Calculated properties

At the r2SCAN level, neutral Sb on the P site (Sb_P) in In6P2As3Sb (P2/m) (supercell size: 24 atoms, reference: pure elements) shows a ΔE_f of 0.11 eV.
According to revTPSS, Y2AlCo2Ir (C2/m) (remark: doubtful: it includes the strain energy of another functional's geometry) has an enthalpy of formation of -0.47 eV atom⁻¹.
At the SG4 level, a neutral Y vacancy (next to 3 Ga, 12 Rh and 1 Y) in Y3Rh8Ga (Cm) (36-atom cell, from the pure elements) (remark: doubtful: it includes the strain energy of another functional's geometry) shows a ΔE_f of 3.58 eV.
According to HSE06, the (0001) surface plane of Bi3Se3O (P63/m) (d_slab = 15.1 Å) has a work function φ of 3.34 eV.
According to HSE06, the (101) surface of RhPdBi4 (P4/mmm) (11.6 Å film) (remark: doubtful: the k-mesh, or the interpolation on it, may be too coarse) has a N(E) within ~0.2 eV of E_F of 0.363 states/eV per atom.
At the PET-OMat-S (machine-learned potential) level, ordered Al0.2In0.8P0.4Sb0.6 (Cm) shows an aggregate compressional wave velocity V_P of 3.990 km s⁻¹, a shear sound speed (polycrystalline) of 2.217 km s⁻¹ and a Debye temperature (elastic) of 234.7 K.
According to r2SCAN, In4NP3 (Amm2) has a lattice parameter a of 4.011 angstrom, a length of lattice vector b of 8.067 angstrom and a c of 11.35 angstrom.
At the PBEsol level, a neutral missing Si atom (v_Si) in YPd7Si2 (I4/mmm) (cell size N_atoms = 30) shows a N(E) within ~0.4 eV of E_F of 0.290 states/eV per atom.
At the HSE06 level, Be3HgTeS3 (R3m) shows an enthalpy of formation of -0.67 eV atom⁻¹.
According to PBEsol, the (11-20) surface plane of KYO2 (P63/mmc) (d_slab = 8.6 Å) has a surface energy of 1.11 J m-2.
At the HSE06 level, Ca2LaCu4Ga2 (C2/m) shows a N(E) within ~0.4 eV of E_F of 0.431 states/eV per atom.
At the MS1 level, Sn replacing Ga (Sn_Ga) in GaAl5Sb6 (R3) (1 out of 4) shows a theoretical width of the largest electronic gap close to E_F of 0.885 eV and a theoretical energy separation between the highest filled and lowest empty states of 0.000 eV.